DFT (r2SCAN) gives Ta$_3$V$_2$C$_5$ in No. 12 a volume of 10.4 Å³ per atom.

r2SCAN+SOC gives a neutral native Cu interstitial in Au$_8$CuGe$_2$ in No. 12 (33-atom cell, from the pure elements) (remark: doubtful: it includes the strain energy of another functional's geometry) a defect formation energy of 0.42 eV.

HISS predicts that substitutional In on the Mg site in antiperovskite MgCo$_3$C (12.5% In) (remark: doubtful: the cell isn't fully relaxed) has a density of states within about 0.4 eV of the Fermi level of 0.214 states/eV per atom, a spin polarisation near the Fermi level of -63.35 %, a net spin moment of the cell of 43.04 μB and a largest spin moment on one atom of 1.873 μB.

PBEsol+DMFT gives substitutional Ca on the Mo site in hexagonal MoSi$_2$ (1 in 9) a largest lasting moment of a d shell in the paramagnet of 0.086 μB and a largest instantaneous moment of a d shell of 1.699 μB.